Calculated properties

hexagonal TiVInC (P-6m2) was studied in DFT (r2SCAN), where its imaginary part of the interband dielectric function at 0.5 eV equals 39, its imaginary part of the interband dielectric function at 0.75 eV equals 34, its imaginary part of the interband dielectric function at 1 eV equals 32, its imaginary part of the interband dielectric function at 1.25 eV equals 27, its imaginary part of the interband dielectric function at 1.5 eV equals 27 and its imaginary part of the interband dielectric function at 2 eV equals 18. Within DFT (r2SCAN), tetragonal Sc2AsO2 (I4/mmm) is found to have an imaginary part of the interband dielectric function at 0.5 eV of 4.7, an imaginary part of the interband dielectric function at 0.75 eV of 1.1, an imaginary part of the interband dielectric function at 1 eV of 0.46, an imaginary part of the interband dielectric function at 1.25 eV of 0.28, an imaginary part of the interband dielectric function at 1.5 eV of 0.25 and an imaginary part of the interband dielectric function at 2 eV of 0.16.